First-principles data

At the RPBE on rescaled rev-vdW-DF2 geometries level, the B_Al defect 4.2 Å beneath the Al/Ru-terminated (110) surface of RuAl (remark: the same calculation in rev-vdW-DF2 missed its lab check on pure metals) shows a substitutional impurity formation energy (μ_B set by gaseous BH$_3$ minus 3/2 H$_2$, μ_Al by bulk solid Al) of 1.20 eV.
According to r2SCAN+rVV10 on rescaled rev-vdW-DF2 geometries, Mo(111) with one Mo atom 2.5 Å below the surface replaced by Pt (remark: the same calculation in rev-vdW-DF2 missed its lab check on pure metals) has a Pt-for-Mo substitution energy vs. solid platinum and molybdenum of 0.54 eV and an energy of segregation from the corresponding site 5.2 Å deep to this site (negative if favorable) of 0.00 eV.
According to rev-vdW-DF2, Si-terminated IrSi(011) with one Ir atom 0.8 Å below the surface replaced by Hf (axes b < a < c) (remark: this method missed its lab check on pure metals) has a Hf-for-Ir substitution energy vs. solid hafnium and iridium of 0.14 eV.
At the BEEF-vdW on rescaled rev-vdW-DF2 geometries level, one antimony atom replacing a host atom in the outermost atomic plane of the stepped (211) face of rhodium (remark: the same calculation in rev-vdW-DF2 missed its lab check on pure metals) shows a substitutional impurity formation energy (μ_Sb set by gaseous SbH$_3$ minus 3/2 H$_2$, μ_Rh by bulk solid Rh) of -3.85 eV and an energy of segregation from the corresponding site 4.5 Å deep to this site (negative if favorable) of -2.17 eV.
At the rev-vdW-DF2 level, one Zn dopant at a first-layer Al lattice site of the Al(111) slab (remark: this method missed its lab check on pure metals) shows a Zn-for-Al substitution energy vs. solid zinc and aluminum of 0.00 eV and an energy of segregation from the corresponding site 4.7 Å deep to this site (negative if favorable) of -0.10 eV.
According to r2SCAN+rVV10 on rescaled rev-vdW-DF2 geometries, Si occupying a single Zr vacancy 1.1 Å below the ZrSi$_2$(021) surface with Si termination (axes c < a < b) (remark: the same calculation in rev-vdW-DF2 missed its lab check on pure metals) has a Si-for-Zr substitution energy vs. solid silicon and zirconium of 3.70 eV.
According to rev-vdW-DF2, P-substituted Al$_3$Ta(110) (Al-terminated, one Al → P, site depth 1.1 Å) (remark: this method missed its lab check on pure metals) has a substitutional impurity formation energy (μ_P set by gaseous PH$_3$ minus 3/2 H$_2$, μ_Al by bulk solid Al) of 0.02 eV and an energy of segregation from the corresponding site 4.0 Å deep to this site (negative if favorable) of -0.09 eV.
According to BEEF-vdW on rescaled rev-vdW-DF2 geometries, B in place of one Si atom 0.3 Å below the Ni/Si-terminated NiSi(111) surface (axes b < a < c) (remark: the same calculation in rev-vdW-DF2 missed its lab check on pure metals) has a substitutional impurity formation energy (μ_B set by gaseous BH$_3$ minus 3/2 H$_2$, μ_Si by bulk solid Si) of 0.42 eV and an energy of segregation from the corresponding site 4.9 Å deep to this site (negative if favorable) of -0.04 eV.
At the BEEF-vdW on rescaled rev-vdW-DF2 geometries level, Ta occupying a single Si vacancy 3.1 Å below the δ-Ni$_2$Si(100) surface with Ni termination (axes b < a < c) (remark: the same calculation in rev-vdW-DF2 missed its lab check on pure metals; the clean slab may be magnetic) shows a Ta-for-Si substitution energy vs. solid tantalum and silicon of 1.61 eV.
At the rev-vdW-DF2 level, the W_Al defect 2.2 Å beneath the Al/Rh-terminated (110) surface of RhAl (remark: this method missed its lab check on pure metals) shows a W-for-Al substitution energy vs. solid tungsten and aluminum of 2.67 eV and an energy of segregation from the corresponding site 4.3 Å deep to this site (negative if favorable) of -0.66 eV.
At the PBEsol on r2SCAN geometries level, Re on W's site in amorphous W2N (mean over sites) (remark: not checked against measurements; a learned potential made the glass) shows a substitution energy with bulk Re and bulk W as reference states of 0.04 eV.
At the rev-vdW-DF2 level, substitutional Al at the Ru site 0.2 Å below the Ru/Si-terminated (110) surface of CsCl-type RuSi (remark: this method missed its lab check on pure metals) shows an Al-for-Ru substitution energy vs. solid aluminum and ruthenium of 0.82 eV and an energy of segregation from the corresponding site 4.2 Å deep to this site (negative if favorable) of -1.47 eV.